Simulation summary

crystal, symmetry, theory, highest polar LO phonon frequency [1/cm]
LiCrMo2O8, P-1, r2SCAN+U and HSE06, 1019
Cu2InGaSe4, I-4, r²SCAN, 244
zinc blende manganese telluride, -, r2SCAN+rVV10 and PBEsol+U, 217
Ba3Co3(TeO6)(PO4)2, P321, r2SCAN+U and HSE06, 1097